First-principles data

1. amorphous SiO$_{2}$ with a surface OH concentration of 4.1 × 10¹⁴ cm⁻², etch step (*O)2SiCl2 + HF(g) → (*O)SiCl2F + *OH (HF breaking the Si-O back bond; once the site has reacted with 1 HCl), at the Si that starts bonded to O at 1.60, O at 1.61, Cl at 2.02 and Cl at 2.04 Å, whose 1.61 Å bond breaks, 1.45 nm² cell: rev-vdW-DF2//r²SCAN+rVV10 (remark: not checked against measurements; one patch of a glass that a learned potential made; one site of one small amorphous model; the surface is metastable, as it has a lower form) adsorption energy ΔE$_{ads}$ of the unreacted species (more negative = more strongly bound) -0.64 eV, energy of the product state with respect to the non-interacting reactants -0.69 eV